First-principles data

| crystal | space group | theory | result |
|---|---|---|---|
| C19H3Cl9N2S2 | P-1 | r2SCAN+rVV10 | mean Bader charge (C) 0.12 e; mean Bader charge (H) 0.06 e; mean Bader charge (N) -0.74 e; mean Bader charge (S) 0.28 e; mean Bader charge (Cl) -0.17 e |
| C20H32O6 | C2 | r2SCAN+rVV10 | mean Bader charge (C) 0.30 e; mean Bader charge (H) 0.03 e; mean Bader charge (O) -1.17 e |
| La4As2O3S6 | Iba2 | r2SCAN meta-GGA | mean Bader charge (La) 2.05 e; mean Bader charge (As) 0.91 e; mean Bader charge (O) -1.34 e; mean Bader charge (S) -1.00 e |
| Ce2WMoN6 | P2_1/c | r2SCAN meta-GGA | mean Bader charge (Ce) 2.08 e; mean Bader charge (W) 2.50 e; mean Bader charge (Mo) 2.21 e; mean Bader charge (N) -1.48 e |
| Hf3FeIr2 | Cmmm | r2SCAN meta-GGA | mean Bader charge (Hf) 1.60 e; mean Bader charge (Fe) -0.96 e; mean Bader charge (Ir) -1.92 e |
| BaCu3Se3 | Pm-3n | r2SCAN meta-GGA | mean Bader charge (Ba) 1.54 e; mean Bader charge (Cu) 0.32 e; mean Bader charge (Se) -0.83 e |
| Na2CeO3 | C2/m | r2SCAN meta-GGA | mean Bader charge (Na) 0.87 e; mean Bader charge (Ce) 2.26 e; mean Bader charge (O) -1.33 e |
| Ca2IrPtGe4 | Amm2 | r2SCAN meta-GGA | mean Bader charge (Ca) 1.39 e; mean Bader charge (Ir) -1.29 e; mean Bader charge (Pt) -1.29 e; mean Bader charge (Ge) -0.05 e |
| Sc5Ta | Amm2 | r2SCAN meta-GGA | mean Bader charge (Ta) -2.79 e |
| AgRhF6 | Fm-3m | r2SCAN meta-GGA | mean Bader charge (Ag) 1.09 e; mean Bader charge (Rh) 2.23 e; mean Bader charge (F) -0.55 e |
| Sr8Pd2Ga | Cm | r2SCAN meta-GGA | mean Bader charge (Sr) 0.96 e; mean Bader charge (Pd) -2.59 e; mean Bader charge (Ga) -2.49 e |
| CaNi2Si | Pmmn | r2SCAN meta-GGA | mean Bader charge (Ca) 1.40 e; mean Bader charge (Ni) -0.66 e; mean Bader charge (Si) -0.08 e |
| SrIrCuGa | R3m | r2SCAN meta-GGA | mean Bader charge (Sr) 1.38 e; mean Bader charge (Ir) -1.44 e; mean Bader charge (Cu) -0.19 e; mean Bader charge (Ga) 0.26 e |
| La2YSnN | P4/mmm | r2SCAN+rVV10 | mean Bader charge (La) 1.26 e; mean Bader charge (Y) 1.49 e; mean Bader charge (Sn) -2.07 e; mean Bader charge (N) -1.94 e |
| La5CoIrAu2 | Cmc2_1 | r2SCAN meta-GGA | mean Bader charge (La) 1.25 e; mean Bader charge (Co) -1.12 e; mean Bader charge (Ir) -1.76 e; mean Bader charge (Au) -1.68 e |
| TaMnIrAl | F-43m | r2SCAN meta-GGA | mean Bader charge (Ta) 1.33 e; mean Bader charge (Mn) -0.40 e; mean Bader charge (Ir) -2.91 e; mean Bader charge (Al) 1.99 e |
| PtZnGe | F-43m | r2SCAN meta-GGA | mean Bader charge (Pt) -1.11 e; mean Bader charge (Zn) 0.62 e; mean Bader charge (Ge) 0.49 e |
| Cs4UO2(PO4)2 | P4_2/nmc | r2SCAN meta-GGA | mean Bader charge (Cs) 0.89 e; mean Bader charge (U) 3.09 e; mean Bader charge (P) 3.84 e; mean Bader charge (O) -1.43 e |
| Y6GeAs2Te3 | C2/m | r2SCAN+rVV10 | mean Bader charge (Y) 1.74 e; mean Bader charge (Ge) -2.18 e; mean Bader charge (As) -1.97 e; mean Bader charge (Te) -1.43 e |
| Na2UO2Cl4 | C2/m | r2SCAN+rVV10 | mean Bader charge (Na) 0.90 e; mean Bader charge (U) 2.90 e; mean Bader charge (O) -0.95 e; mean Bader charge (Cl) -0.70 e |
| SrPdPtBi2 | P21/m | r2SCAN+rVV10 | mean Bader charge (Sr) 1.44 e; mean Bader charge (Pd) -0.72 e; mean Bader charge (Pt) -0.95 e; mean Bader charge (Bi) 0.12 e |
| C22H36CuN6O12 | P-1 | r2SCAN+rVV10 | mean Bader charge (N) -1.32 e; mean Bader charge (H) 0.17 e; mean Bader charge (Cu) 1.24 e; mean Bader charge (C) 0.70 e; mean Bader charge (O) -1.25 e |
| C20H11ClN2O2 | P-1 | r2SCAN+rVV10 | mean Bader charge (C) 0.22 e; mean Bader charge (H) 0.08 e; mean Bader charge (O) -1.20 e; mean Bader charge (N) -1.29 e; mean Bader charge (Cl) -0.25 e |
| YMgCu | P-62m | r2SCAN meta-GGA | mean Bader charge (Y) 1.48 e; mean Bader charge (Mg) 1.22 e; mean Bader charge (Cu) -2.71 e |